Formula	System	Functional	Remark	Ru 3d5/2 binding energy shift relative to the substrate peak [eV]	Initial-state contribution to the Ru 3d5/2 core-level shift relative to the substrate peak [eV]	Final-state (screening) contribution to the Ru 3d5/2 binding energy shift from the substrate line [eV]
bare RuAl(110) surface	surface Ru atom (bonded to H, 6 Al and 4 Ru; level with the adsorbate-free surface's top heavy atom; one of 2 alike) beside reacted SiH4 (split into SiH2 (on Ru) and 2 × H (on Ru)), adsorbed at a surface density of 1.00 × 10¹⁴ per cm²	r2SCAN ΔSCF on r2SCAN+rVV10 geometries	its lab check passed, but had no case like this; other products may be lower	-0.01	0.12	-0.13